Task: estimate the r²SCAN result for AuBiIn (F-43m).
Answer: formation energy per atom -0.07 eV atom⁻¹

Task: estimate the r2SCAN+rVV10+SOC result for Pb2 S3 Se2 Zn3 (R3m, rhombohedral).
Answer: formation energy per atom -0.65 eV atom⁻¹

Q: What does r2SCAN+rVV10+SOC give for Ir1 Nb2 Ta1 (P4₂/mmc, tetragonal)?
A: The formation energy per atom is -0.52 eV atom⁻¹.

Q: What does PET-MAD-S 1.6 (machine-learned potential) give for Li2 Rb1 Sb1 (R3̄m, rhombohedral)?
A: The formation energy per atom is -0.69 eV atom⁻¹.

Q: What does HSE give for Nb1 Ni2 Zn3 (P4/mmm, tetragonal)?
A: The formation energy per atom is -0.18 eV atom⁻¹.

Q: What does r²SCAN give for ordered Hf₀.₇₅Ti₀.₂₅C (Cmmm, orthorhombic)?
A: The formation energy per atom is -1.08 eV atom⁻¹.

Q: What does HSE give for ordered Nb₂In₀.₅Ga₀.₅C (P6̄m2, hexagonal) (remark: doubtful: it includes the strain energy of another functional's geometry)?
A: The formation energy per atom is -0.63 eV atom⁻¹.

Q: What does vdW-DF-cx give for Ga1 Hf3 Ir6 Zn2 (Immm, orthorhombic) (remark: doubtful: it includes the strain energy of another functional's geometry)?
A: The formation energy per atom is -0.76 eV atom⁻¹.

Task: estimate the GGA-PBEsol result for O8 P2 Sr1 V1 (C2/m, monoclinic).
Answer: formation energy per atom -2.58 eV atom⁻¹

Task: estimate the SevenNet-l3i5 (machine-learned potential) result for Lu1 O6 Sc2 Sn3 (C2/m, monoclinic).
Answer: formation energy per atom -2.48 eV atom⁻¹

Q: What does GGA-PBEsol give for Al2 Ga2 N3 Sb1 (C2, monoclinic)?
A: The formation energy per atom is -0.37 eV atom⁻¹.

Task: estimate the r²SCAN result for Al1 Ca1 Pt2 Ti1 (I4̄m2, tetragonal).
Answer: formation energy per atom -1.02 eV atom⁻¹

Q: What does r²SCAN give for Cs1 La1 S2 (R3̄m, rhombohedral)?
A: The formation energy per atom is -2.19 eV atom⁻¹.

Task: estimate the r²SCAN result for Ni1 Pt1 Rh1 W1 (I4̄m2, tetragonal).
Answer: formation energy per atom -0.25 eV atom⁻¹

Task: estimate the LDA result for Ga2 Si1 Sn1 Sr3 (Imm2, orthorhombic) (remark: doubtful: it includes the strain energy of another functional's geometry).
Answer: formation energy per atom -0.58 eV atom⁻¹

Q: What does vdW-DF3-opt1 give for In4NP2As (P-4m2) (remark: doubtful: it includes the strain energy of another functional's geometry)?
A: The formation energy per atom is -0.08 eV atom⁻¹.

Task: estimate the LDA result for Fe2Co2PtNi (P4/mmm) (remark: doubtful: it includes the strain energy of another functional's geometry).
Answer: formation energy per atom 0.09 eV atom⁻¹

Q: What does r2SCAN+D3(BJ) give for Al1 Zn3 (R3̄m, rhombohedral)?
A: The formation energy per atom is 0.04 eV atom⁻¹.

Q: What does LDA give for Ca2RuGa3 (R-3m)?
A: The formation energy per atom is -0.49 eV atom⁻¹.

Q: What does HSE give for Ge1 Nb1 Y1 (P4/nmm, tetragonal) (remark: doubtful: it includes the strain energy of another functional's geometry)?
A: The formation energy per atom is -0.76 eV atom⁻¹.

Task: estimate the optB86b-vdW result for InSe3 (P1) (remark: doubtful: it includes the strain energy of another functional's geometry).
Answer: formation energy per atom -0.24 eV atom⁻¹

Q: What does HSE give for In1 Ir4 Y1 (F4̄3m, cubic)?
A: The formation energy per atom is -0.44 eV atom⁻¹.

Task: estimate the HSE result for cubic double perovskite Ba₂LuBiO₆.
Answer: formation energy per atom -2.51 eV atom⁻¹

Task: estimate the GGA-PBEsol result for Ag2 Au3 In1 (P6̄m2, hexagonal).
Answer: formation energy per atom 0.02 eV atom⁻¹

Q: What does r2SCAN+SOC give for YCuZnAl2 (I4mm)?
A: The formation energy per atom is -0.49 eV atom⁻¹.

Task: estimate the LAK result for Cs1 Te1 (Pbam, orthorhombic) (remark: doubtful: it includes the strain energy of another functional's geometry).
Answer: formation energy per atom -1.05 eV atom⁻¹

Task: estimate the r²SCAN result for In1 O7 Sb1 Y2 (Ama2, orthorhombic).
Answer: formation energy per atom -2.76 eV atom⁻¹

Task: estimate the r2SCAN+rVV10 result for Ca1 Ni2 Si1 (Pmmn, orthorhombic).
Answer: formation energy per atom -0.53 eV atom⁻¹

Q: What does HSE give for C2 Si1 Ti2 W1 (P6₃mc, hexagonal) (remark: doubtful: it includes the strain energy of another functional's geometry)?
A: The formation energy per atom is -0.69 eV atom⁻¹.

Task: estimate the RPA@r2SCAN result for Al2 Co3 Zr1 (P4/mmm, tetragonal).
Answer: formation energy per atom -0.37 eV atom⁻¹

Task: estimate the rev-vdW-DF2 result for Ag1 As1 O4 Pb1 (P1̄, triclinic) (remark: doubtful: it includes the strain energy of another functional's geometry).
Answer: formation energy per atom -1.17 eV atom⁻¹

Task: estimate the optB88-vdW result for Au2 Cu1 P1 S4 (I4̄, tetragonal) (remark: doubtful: it includes the strain energy of another functional's geometry).
Answer: formation energy per atom -0.14 eV atom⁻¹